1. HfTa3Rh4 [Cm], (001) in-plane biaxial strain of +0.8%: PBEsol (remark: without LO-TO splitting) highest zone-center phonon frequency 208 cm⁻¹
2. LaPtSi2 [R-3m]: PBEsol (remark: without LO-TO splitting) highest zone-center phonon frequency 316 cm⁻¹